Calculated properties

monoclinic CdZn₂O₃ (P2₁, monoclinic), neutral interstitial O (Oᵢ), pure-element reservoirs, 24-atom supercell | DFT-r2SCAN | formation enthalpy: 1.6 eV
tetragonal Ca₅Mg(110) surface (P4/mmm, tetragonal), slab thickness = 8.4 Å | DFT-PBEsol | calculated Eg: 0.0 eV
tetragonal Y₂AgGe₂ (P4/mbm, tetragonal), neutral Ge-on-Ag antisite (GeAg), pure-element reservoirs, 30-atom supercell | DFT-r2SCAN (remark: doubtful) | formation enthalpy: 0.1 eV
cubic Lu₄C₃ (I4̄3d, cubic) | r²SCAN+SOC | calculated Eg: 0.8 eV
tetragonal W₆Mo(001) surface (I4/mmm, tetragonal), slab thickness = 11.0 Å | DFT-r2SCAN | work function: 4.1 eV
orthorhombic Hf₂₀MoGe₁₁ (Amm2, orthorhombic) | rev-vdW-DF2 | density of electronic states g(E) within roughly 0.4 eV on either side of the Fermi level: 0.597 states/eV per atom
monoclinic Cs₆RbKAu₄P₄ (Cm, monoclinic) | MS-B86bl | me*: 0.46 m0
tetragonal Ta₂Si (I4/mcm, tetragonal), substitutional Pb impurity at the Ta site (PbTa), 1 of 16 replaced | r²SCAN+rVV10 | substitutional energy: 3.9 eV
tetragonal TiNi₆Ge (P4/mmm, tetragonal), substitutional Co impurity at the Ni site (CoNi) (next to 8 Ni and 4 Ti), 1 of 24 replaced | DFT-PBEsol | density of electronic states g(E) within roughly 0.4 eV on either side of the Fermi level: 0.683 states/eV per atom
orthorhombic Ag₂S(001) surface (P2₁2₁2₁, orthorhombic), slab thickness = 10.6 Å | DFT-r2SCAN | VBM depth below vacuum: 5.5 eV
monoclinic LiAuS₂(100) surface (C2/m, monoclinic), slab thickness = 13.4 Å | DFT-HSE06 (remark: doubtful: two programs disagree under PBEsol) | calculated Eg: 1.2 eV
cubic Hf₆In₂S (Fm3̄m, cubic) | DFT-HSE06 (remark: doubtful: it includes the strain energy of another functional's geometry) | formation energy from the elements: -0.5 eV atom⁻¹
CaRuO4 (I41), neutral Cu interstitial, 24-atom cell, from the pure elements | DFT-PBEsol | formation enthalpy: 0.3 eV
tetragonal CoNi₂Zn(110) surface (P4/mmm, tetragonal), slab thickness = 5.3 Å | DFT-r2SCAN | γ_surf: 2.1 J m-2
TiNiCuAl, thin (110)-oriented layer, slab thickness of about 8 Å | DFT-PBEsol | a-axis length: 4.163 Å | lattice parameter b: 5.888 Å | ⟨dNN⟩: 2.472 Å | thickness between the outermost atoms: 6.348 Å
tetragonal TiNb₂ (I4/mmm, tetragonal), substitutional Ta impurity at the Ti site (TaTi), 1 of 9 replaced | r²SCAN+SOC | density of electronic states g(E) within roughly 0.4 eV on either side of the Fermi level: 1.510 states/eV per atom